orthorhombic Pt2CuAl (space group Pmmm, #47) / MACE-MPA-0 (machine-learned potential) / volume 14 Å³/atom